DFT results

At the r2SCAN level, monoclinic Ti2Sc2O7 [#12] shows a density of 3.44 g/cm³, an energy above competing phases of 10 meV/atom and a cohesive energy of 6.94 eV/atom. According to r2SCAN, rhombohedral Zr4NaSe8 [#166] has a formation energy of -1.6 eV/atom. According to r²SCANh, monoclinic Al7Ga16In8LaO48 [#5] has a theoretical band gap with spin-orbit coupling of 3.60 eV, a density of 5.79 g/cm³ and an energy above competing phases of 67 meV/atom. At the r²SCAN+U level, the (110) tetragonal FeMg2F6 surface [#136] shows a surface energy of 0.7 J/m2. According to r2SCAN, cubic Laves phase Ni2La has a magnetic moment of 0.0 μB/atom. At the HSE06 level, monoclinic FeZnLuO4 [#10] shows a theoretical least direct gap of 3.84 eV, a density of 7.01 g/cm³ and an energy above competing phases of 21 meV/atom. According to RPBE, Mo2BC [Cmcm] (compare: mixture) has a volume in RPBE of 10.55 Å³ per atom and a formation energy in RPBE of -0.245 eV per atom. According to r2SCAN, Sr2VCl6 [P21/c] (remark: the magnetic order is undecided) has a largest atomic moment of 2.44 μB, a magnetisation of 0.15 T and a lead of parallel spins over the best other order of 0.0 meV per magnetic atom. At the the study of a defect (r²SCAN+rVV10, against HSE06's band edges) level, silicon-site gallium (GaSi) in orthorhombic Ag2SiSe3 [#36] shows a defect's formation energy in mid-gap, under the growth that favours it of -0.09 eV. At the r2SCAN level, orthorhombic MgB2O4 [#60] (face: (1 0 0)) shows a mean surface energy of the equilibrium shape of 0.61 J/m², a flatness of the equilibrium shape of 1.52, an elongation of the equilibrium shape of 1.289, a formation energy of a 5 nm particle of -2.635 eV per atom and a share of the equilibrium shape on {100} of 1 %. According to r²SCAN+rVV10, Pt3In2 [P63/mmc] has a shear modulus of 67 GPa and a Young's modulus of 176 GPa. According to r²SCAN+U, a neutral vanadium-site vacancy (v_{V}) in monoclinic VTi2O4 [#12] has a change of the net moment by a vacancy of 1 μB. At the r2SCAN level, Pd4Te [Fdd2] shows a magnetic moment of 0.0 μB/atom. According to r2SCAN, SnMoO4 [Cmmm] has a theoretical band gap of 0.0 eV. According to r2SCAN, the (121) tetragonal AlAgSc4Si4 surface [#83] has a work function of 4.1 eV. According to r2SCAN, the (110) orthorhombic Sn4Ag4Ce3 surface [#71] has a work function of 3.0 eV. According to r2SCAN, cubic CrSc32Sb31 [#229] has a theoretical band gap of 0.0 eV. According to r²SCAN+rVV10, hexagonal VSe2 [#194] has a highest vibration at Γ, without the longitudinal shift of 350 cm⁻¹. At the r²SCAN+rVV10 level, a neutral Te vacancy in NaBiGeTe3 [P3m1] (Te-rich) shows a formation energy of 1.9 eV. At the r2SCAN level, orthorhombic HfNi2Si [#62] shows a volume of 13 Å³/atom. At the r²SCANh level, orthorhombic Al16Ga16As31N [#42] shows a formation energy of -0.6 eV/atom. At the r²SCAN+rVV10 level, orthorhombic In2CaSe4 [#66] shows a theoretical least direct gap of 2.21 eV. According to r²SCAN+rVV10, the (001) surface of In31MoTe16S32 [Cm] has a surface energy of 0.5 J/m2. At the r2SCAN level, monoclinic Ni7Si3 [#12] shows a bulk modulus of 217 GPa. According to HSE06, tetragonal CdBeSi2P4 [#121] has a magnetic moment of 0.0 μB/atom. According to r²SCAN+rVV10, orthorhombic Al9Ni2Mg3 [#71] has a density of 3.12 g/cm³, an energy above competing phases of 116 meV/atom, a cohesive energy of 3.62 eV/atom and a states at Fermi level of 0.29 per eV per atom. According to r2SCAN, tetragonal Sn3Ni12Nb [#123] has a magnetic moment of 0.0 μB/atom. According to r2SCAN, hexagonal ZnKSb [#194] has a formation energy of -0.5 eV/atom. At the r²SCAN+D4 level, trigonal As3TeSe2 [#164] shows a bulk modulus of 38 GPa. At the r²SCAN, against HSE06's band edges level, interstitial fluorine (F_{i}) in cubic Ga2Ca3Ge3O12 [#230] shows a defect's donor level, below the conduction-band bottom of 3.06 eV, a defect's deepest level, from the nearer band edge of 2.06 eV and a defect's acceptor level, above the valence-band top of 2.06 eV. According to r2SCAN, the (11-1) monoclinic BaLiBS3 surface [#14] has a surface energy of 0.3 J/m2. At the r²SCAN+rVV10 level, orthorhombic Cs2GeTe4 [#62] shows an energy of the cheapest swap of two unlike atoms of 1.72 eV.